Simulation summary

Q: What does DFT (r2SCAN) give for Mg2CdZnS4 (R3m)?
A: The m_e* is 0.22 m_0.

Task: estimate the DFT (r2SCAN) result for CsLiZnSe2 (#119).
Answer: m_e* 0.23 m_0